First-principles data

Q: What does DD-r2SCAN give for Ti on B's site in cubic BAs (space group F-43m) (net spin 0 μB at charge +1 and 1 μB at charge 0, in a metastable form at charge +1) (remark: such values missed their lab check)?
A: The vertical emission energy if radiative (electron capture at charge +1) is 1.49 eV, the vertical photoionization energy (electron release from charge 0) is 1.56 eV, the vertical emission energy if radiative (hole capture at charge 0) is 0.32 eV and the vertical photoionization energy (hole release from charge +1) is 0.39 eV.

Q: What does rev-vdW-DF2 give for the reaction Ta(CH3O)2(NH2)* → Ta(CH3O)2(NH)* + H* on N-terminated ε-TaN(10-11) (remark: this method puts whole depositions too far uphill)?
A: The reaction energy (each species adsorbed separately) is -1.52 eV.

Q: What does PBEsol on HSE06 geometries give for La on Hf's site next to W on Hf's site in monoclinic HfO2 (space group P21/c) (charge +2, spin 1/2, about C1 symmetry, nucleus: Hf with 7 O at 2.00 to 2.57 Å, 2.19 Å from the atom with the most spin) (remark: the isotropic part lacks core polarization)?
A: The isotropic ¹⁷⁷Hf hyperfine coupling a is -17.4 MHz and the axial ¹⁷⁷Hf hyperfine coupling b (A∥ = a + 2b) is 1.12 MHz.

Q: What does rev-vdW-DF2 give for the band of the rock of CH3 bonded to N (the 3rd highest in wavenumber of 4 such; 2 modes per cell) at the reacting site after the step Hf-O-H* + SiH(NMe2)3 → Hf-O-SiH(NMe2)2* + HNMe2 (earlier: HfCl4 binds at O-H and loses Cl as HCl, then H2O replaces the grafted group's Cl with OH, releasing HCl (three times)) on SiO₂(101) (α-cristobalite, 4.9 single silanols/nm²) (1.6 nm² per periodic cell) (remark: not checked against measurements; the product may have lower forms)?
A: The infrared intensity (per cell, field normal to the surface) is 0.1 km/mol.

Q: What does RPBE give for a single Ir atom adsorbed at an A-type, square-microfaceted step of Au(111) (remark: the adatom is metastable, as it's lower once it enters or rearranges the surface)?
A: The energy at the step's foot relative to the terrace is -1.064 eV.

Task: estimate the optB88-vdW//rev-vdW-DF2 result for the reaction RuCp2(g) + 17/7 Al(CH3)3(g) → RuAl(s) + 10/7 Al(CH3)2Cp(g) + CpH(g) + 1/2 H2(g) + 16/7 CH4(g) (remark: this method missed its lab check, putting depositions too far uphill).
Answer: electronic reaction energy -1.93 eV, reaction free energy with each gas at 1 bar (200 °C) -2.71 eV, reaction free energy with each gas at 1 bar (300 °C) -2.87 eV and reaction free energy with each gas at 1 bar (400 °C) -3.02 eV

Q: What does DD-r2SCAN give for the Cl-As pair (Cl_C–As_Si) in 4H-silicon carbide (space group No. 186) (on the hexagonal site of Si and the quasi-cubic site of C, magnetic moment 0 μB at charge +2 and 1 μB at charge +1, metastable configuration at charge +1) (remark: such values missed their lab check)?
A: The emission width at 0 K (electron capture at charge +2) is 0.27 eV and the emission width at 0 K (hole capture at charge +1) is 0.47 eV.

Task: estimate the B3LYP-D4/C-PCM result for the aqueous oxidation of the Ge-Si bond of Ge(OH)3-SiH3 (a cluster model of SiGe) by ClO⁻ (3 further explicit waters, etchant at 1 mol/L, multistep oxidation) (remark: this method missed its lab check; only the oxidant's O transfer was searched, and its Cl transfer may be much faster; ωB97M-V's barriers for Ge and SiGe are far above those from measured etch rates).
Answer: Gibbs energy rise at 25 °C (between the two points that set ωB97M-V's barrier) 37.3 kJ/mol

Task: estimate the r2SCAN result for Be on Ga's site at the Ga core of the 90° Shockley partial in gallium antimonide (GaSb) (space group No. 216) (Burgers vector 1/6⟨112⟩, line along ⟨110⟩, glide plane (111), core structure: glide set, with the double-period reconstruction, one defect per 17.3 Å of line) (remark: this method missed its lab check in Si; only the best place tried, as it's hardly bound or is repelled; includes the potential of a charged line, which depends on the cell).
Answer: binding energy to the dislocation (positive if they attract, charge -1) -0.18 eV

Task: estimate the LAK on r2SCAN geometries result for an O atom (bonded to 3 In and 1 Zn; 2.98 Å from the defect) at interstitial H (charge +1; as a hydroxyl; nearest metals In at 2.6 Å, Ga at 2.7 Å, In at 2.7 Å, In at 3.3 Å and In at 3.4 Å) in amorphous indium gallium zinc oxide with an atomic ratio of In:Ga:Zn = 10:1:1 (remark: such values missed their lab check; a learned potential made the glass; includes a lasting rearrangement of the glass).
Answer: quadrupole coupling C_Q of ¹⁷O -4.01 MHz

Q: What does HSE06 on r2SCAN+rVV10 geometries give for zinc blende AlN with Be on 8.33% of the cation sites and Ti on 8.33% of the cation sites (stress-free, one quasi-random Al40Be4Ti4N48 cell) (remark: not checked against measurements)?
A: The energy relative to the wurtzite phase is 38.9 meV per formula unit.

Q: What does r2SCAN give for an O atom (bonded to 3 Ga and 1 Zn at 1.85 to 2.19 Å) in amorphous Ga-Zn oxide (Ga:Zn = 5:1) (defect-free, quenched sample 8) (remark: such values missed their lab check; a learned potential made the glass; the sign means little, as η is near 1)?
A: The quadrupole coupling C_Q of ¹⁷O is 1.86 MHz and the field-gradient asymmetry η is 0.93.

Q: What does r2SCAN give for a Zn atom (with a share of the trapped electrons; neighbours O at 1.97, 1.99 and 2.07 Å; nearest metal Zn at 2.51 Å; 1.59 Å from the defect) at an O vacancy (charge 0; the missing O was bonded to 4 Zn; nearest metals Zn at 1.6 Å, Zn at 1.8 Å, Zn at 1.8 Å, Zn at 2.2 Å and Zn at 2.7 Å) in amorphous indium zinc oxide with an atomic In:Zn ratio of 1:5 (remark: not checked against measurements; a learned potential made the glass; it may ionize in a larger cell; with the core hole its sign may differ)?
A: The initial-state Zn 1s binding-energy shift (relative to its element's mean in the defect-free film) is 0.79 eV and the initial-state Zn 1s binding-energy shift (relative to the same atom without the defect) is 0.85 eV.

Q: What does r2SCAN+rVV10 give for the band of the wag of NH2 bonded to Si (one mode per cell) at the reacting site before the step N-Hf(NH2)(NMe2)2* + NH3 → N-Hf(NH2)2(NMe2)* + HNMe2 (earlier: Hf(NMe2)4 binds at N-H and loses NMe2 as HNMe2, then NH3 replaces the grafted group's NMe2 with NH2, releasing HNMe2) on (0001)-oriented β-Si₃N₄ with 6.0 NH₂ and 6.0 NH surface species per nm² (1.5 nm² per periodic cell) (remark: such values missed their lab check in r2SCAN+rVV10; less sure, as it couples to atoms that were held)?
A: The harmonic wavenumber is 716 cm-1.

Q: What does HSE06 on r2SCAN geometries give for InAlP₂, P-4m2 phase, with 6.25% of P replaced by S (1.4 × 10^21 cm^-3) (neutral dopants arranged periodically in an ordered alloy, fixed undoped r2SCAN cell, without spin-orbit interaction) (remark: not checked against measurements)?
A: The Fermi level above the conduction band edge (undoped host with as many electrons in rigid bands) is 0.415 eV and the density of states at the Fermi level (undoped host with as many electrons in rigid bands) is 6.9e+21 per eV per cm³.

Q: What does r2SCAN+rVV10//rev-vdW-DF2 give for CH₃C(C)C(C)CH₃ on Ru/Si-terminated CsCl-type RuSi(110) precovered with 14.4 Si atoms per square nanometre (slab cell with a surface area of 0.97 nm²) (remark: the same calculation in rev-vdW-DF2 missed its lab check on clean surfaces; the surface itself rearranges; the layer rearranges into a higher form than its reference, and a lower one may exist)?
A: The formation energy (against CH4(g) and H2(g)) is 6.57 eV and the change in adsorption energy from the clean surface (positive if weaker) is -0.29 eV.